Q: What does RPBE ΔSCF on r2SCAN+rVV10 geometries give for a surface Pd atom (bonded to 9 Pd, and to Si of the adsorbate; level with the adsorbate-free surface's top heavy atom; one of 5 alike) beside reacted Si2Cl6 (split into Cl3Si (on Pd), 2 × Cl (on Pd) and ClSi (on Pd)) on bare Pd(111) (coverage 0.95 per nm²) (remark: its lab check passed, but had no case like this; other products may be lower)?
A: The core-level Pd 3d5/2 binding energy (from the Fermi level, calibrated to one measured line) is 335.37 eV and the core-level Pd 3d5/2 binding-energy shift (relative to the substrate's own line) is 0.28 eV.